orthorhombic Ga4PAs2Sb [#38] / PET-OMat-S (machine-learned potential) / shear modulus (Hill average) 35.92 GPa / Young's modulus (Hill average) 89.01 GPa
tetragonal TiO2 [#136], in the unit cell of SnO2 / PET-OMat-S (machine-learned potential) / shear modulus (Hill average) 68.57 GPa / Young's modulus (Hill average) 159.1 GPa / elastic constant C11 119.1 GPa / elastic constant C12 13.66 GPa / elastic constant C13 77.37 GPa / elastic constant C33 239.3 GPa; vs measured: unstrained TiO2 (rutile, P42/mnm): shear modulus = 109.48 GPa (single crystal, 298 K, Hill average from single-crystal constants, Brillouin scattering), Young's modulus = 283 GPa (ceramic), C11 = 271.43 GPa (single crystal, 298 K), C12 = 173.3 GPa (single crystal), C13 = 149 GPa (single crystal, 293 K), C33 = 484 GPa (single crystal, 298 K, adiabatic)